Simulation summary

DFT-PBE run on L12 Fe3Ga [Pm-3m] finished: bulk modulus = 171 GPa
MACE-MPA-0 (machine-learned potential) run on Ga4ZnMgO8 [F-43m] finished: shear modulus (Hill average) = 72.30 GPa, Young's modulus (Hill average) = 189.1 GPa, elastic constant C11 = 222.2 GPa, elastic constant C12 = 134.2 GPa, elastic constant C44 = 100.8 GPa, Poisson's ratio (Hill average) = 0.307
PBE+D3(BJ) run on Ta4RuS8 [P-3m1] finished: volume = 17.3 Å³ per atom
DFT-PBEsol run on InAgPdFe [F-43m], at 4 GPa finished: volume = 15.5 Å³ per atom
DFT-r2SCAN run on FeMnSi [P63/mmc], on the lattice of MnFeGe finished: density of states within about 0.2 eV of the Fermi level = 0.967 states/eV per atom, spin polarisation near the Fermi level = -63.83 %, largest spin moment on one atom = 3.285 μB
MACE-MPA-0 (machine-learned potential) run on NiPd2PtSi4 [Pm], +2% biaxial strain in the (001) plane, other dimensions held finished: energy relative to the unstrained cell = 10.97 meV/atom, mean in-plane stress, positive in tension = 5.812 GPa
AM05 run on Nb3TaC2N2 [C2/m], +4.5% biaxial strain in the (100) plane finished: calculated band gap = 0.00 eV
DFT-PBEsol run on SnPb [F222], +1% biaxial strain in the (100) plane finished: longest distance from Pb to its first shell of neighbours = 3.247 Å, strain normal to the (100) plane = -0.497 %
EAM (force field) run on Al5Ni3Co2 [Cmmm] (remark: without LO-TO splitting) finished: top optical phonon = 337 cm⁻¹
CHGNet 0.3.0 (machine-learned potential) run on NaCl-type yttrium arsenide, -1.5% uniaxial strain along [001] (remark: without LO-TO splitting) finished: top optical phonon = 134 cm⁻¹
SevenNet-0 (machine-learned potential) run on SnHfSr2O6 [I4/m], -1.5% biaxial strain in the (001) plane finished: energy relative to the unstrained cell = 5.050 meV/atom, mean in-plane stress, positive in tension = -3.965 GPa
DFT-PBE run on Al2SeS, free-standing 2D crystal, on the lattice of Ga2SeS (remark: doubtful) finished: ionization potential = 5.97 eV
DFT-PBE run on Al6Cu2Mo2Ta [Cm], +0.8% biaxial strain in the (001) plane finished: density of states within about 0.4 eV of the Fermi level = 0.464 states/eV per atom, energy relative to the unstrained cell = 1.130 meV/atom, mean in-plane stress, positive in tension = 1.524 GPa
DFT-PBEsol run on Fe2AsCl, free-standing 2D crystal, +1.6% uniaxial strain along a shortest lattice vector, other dimensions held finished: net moment = 1.19 μB per atom
PBE+D3(BJ) run on TaGaS2Se2 [P2/m] finished: volume = 21.4 Å³ per atom
rigid-ion Morse (force field) run on ZrGeSi2O8 [Imm2] finished: lowest optical phonon at the zone centre (negative if imaginary) = -249.8 cm⁻¹
DFT-PBE run on InYB2N4 [Cm], at 5 GPa finished: lattice constant a = 12.46 Å, lattice constant b = 2.864 Å, lattice constant c = 5.925 Å, density = 4.977 g/cm³, mean distance to the nearest neighbour = 1.677 Å, shortest distance from N to its first shell of neighbours = 1.427 Å
rigid-ion Morse (force field) run on SnSiO4 [Cmmm], -1.5% biaxial strain in the (001) plane, other dimensions held finished: lowest optical phonon at the zone centre (negative if imaginary) = -204.3 cm⁻¹
DFT-r2SCAN run on Sn2Au7Rb4 [R-3m], -0.75% uniaxial strain along [0001] finished: calculated band gap = 0.00 eV
PET-OMat-S (machine-learned potential) run on cubic perovskite LAO, +3% biaxial strain in the (110) plane, other dimensions held finished: energy relative to the unstrained cell = 27.14 meV/atom, mean in-plane stress, positive in tension = 12.21 GPa
DFT-PBEsol run on silicon dioxide (SiO2) [P3121], +1.2% biaxial strain in the (0001) plane finished: static permittivity = 4.7 [measured: unstrained SiO2 (α-quartz, P3121): static permittivity 4.6 (single crystal)]
DFT-PBEsol run on HgGeSe2 [Pmn21], -1.2% biaxial strain in the (001) plane finished: energy relative to the unstrained cell = 1.428 meV/atom, mean in-plane stress, positive in tension = -0.779 GPa
DFT-PBEsol run on Hf3P4 [I-43d] finished: density of states within about 0.4 eV of the Fermi level = 0.188 states/eV per atom
DFT-PBEsol run on Ni2OS [P3m1] finished: volume = 12.5 Å³ per atom
DFT-PBE run on NiCoO2 [P2/m] finished: mean distance from the Co site to its 6 nearest neighbours = 2.106 Å
DFT-PBEsol run on Zr3Hf2Ti3Si8 [Pmm2], on the lattice of Ti3Hf2Nb3Si8 finished: density of states within about 0.4 eV of the Fermi level = 0.536 states/eV per atom
DFT-PBEsol run on Eu2Sc2CAs2 [P-6m2] finished: energy of formation = -0.59 eV per atom
DFT (LDA) run on PtNi3Ge2Si2 [Pm], +1% uniaxial strain along [001] finished: calculated band gap = 0.00 eV
GW (G0W0@PBE) run on marcasite iron(II) disulfide [Pnnm], -2% biaxial strain in the (001) plane finished: calculated smallest direct gap = 1.078 eV
DFT-r2SCAN run on hafnia (HfO2) [C2/m] finished: mean distance from the Hf site to its first shell of neighbours = 2.069 Å
GFN1-xTB (tight binding) run on fluorite-type nickel disilicide, -1% biaxial strain in the (111) plane finished: lowest optical phonon at the zone centre (negative if imaginary) = 170.1 cm⁻¹
DFT-r2SCAN run on BaIrAgIn2 [I4mm] finished: density of states within about 0.2 eV of the Fermi level = 0.570 states/eV per atom